Simulation summary

## orthorhombic RbKAgSb (Ama2, orthorhombic)
hybrid DFT (HSE06) results
remark: doubtful: it includes the strain energy of another functional's geometry
Rb2AgSb–K2AgSb mixing energy (Cmcm endmembers as reference): 4.504 meV per atom